transition-state theory on HSE06-D3(BJ)//r²SCAN+rVV10 predicts that the reaction O-H* + RuO4 → O-RuO3(OH)* at a full inhibitor layer of butyl(dimethylamino)dimethylsilane (bound by SiMe2(nBu)(NMe2) + H* → SiC6H15* + C2H7N; 2.1 per nm²), less one molecule per cell, on OH-terminated amorphous SiO2 (4.1 OH nm⁻²) (1.45 nm² slab cell, gas phase at 10 Pa) (remark: not checked against measurements; one patch of a glass that a learned potential made; the slab has a lower form; with estimated vibrations) has a log10 of the rate constant of the reaction from the adsorbed state in s⁻¹ (250 °C) of -3.9.
DD-PBE0 predicts that one N atom replacing one O atom in a-InGaZnO4 cooled at a rate of 3 K ps⁻¹ (O site, original bond lengths Zn–O 1.96 Å, Ga–O 2.02 Å, In–O 2.19 and 2.26 Å) (remark: a learned potential made the glass; not checked against measurements, and a related check on crystals missed; one site in one model) has a transition level below conduction band (+1/-1) of 1.34 eV and a transition level above valence band (+1/-1) of 2.09 eV.
DFT-r2SCAN predicts that antipolar orthorhombic (Pbca) HfO2 (clamped to the polar phase's (001) plane at +1% biaxial strain, in its own lowest orientation) (remark: not checked against measurements) has a calculated band gap of 4.85 eV.